Relaxed structures from a DFT study of the gas-phase insertion WCl5 + SiHCl → W(SiHCl2)Cl4

They can include metastable forms and fragments. Learned potentials proposed many of the starting structures.

The reactants' complex (6 Cl, 1 H, 1 Si and 1 W atoms, doublet), relaxed in ωB97X-D3(BJ):
9
pbc="F F F"
W -0.093 -0.779 -0.522
Cl 1.194 0.691 -1.687
Cl 1.136 -0.181 1.597
Cl -1.882 -1.351 0.794
Cl -1.367 -1.089 -2.343
Cl 1.19 -2.6 -0.437
Si -0.356 1.49 1.625
H -0.698 0.83 0.075
Cl 0.876 2.99 0.897
